| formula | space group | method | calculated widest gap in the density of states around EF [eV] | calculated ε(lowest unoccupied) − ε(highest occupied) [eV] |
|---|---|---|---|---|
| InAlGaN3 | Pmm2 | HSE06@PBE | 2.132 | 2.132 |